| formula | symmetry | case | theory | remark | result |
|---|---|---|---|---|---|
| tetragonal MgHg$_{2}$STe$_{2}$ | I$\bar{4}$m2, tetragonal | (110) biaxial strain, ε = -1% | DFT-HSE06 | - | relative change in the (110) interplanar spacing 1.337 % |
| Xe | Fm-3m | at 4 GPa | HSE06+D3 | - | V/N 43.0 Å^3/atom |
| trigonal PbBaTeO$_{6}$ | P312, trigonal | - | DFT-PBEsol | - | calculated minimum direct band gap 1.920 eV |
| monoclinic Gd$_{3}$SbO$_{3}$ | C2/m, monoclinic | at 20 GPa | DFT-PBEsol | not the ground state | net spin moment 3.00 Bohr magnetons per atom |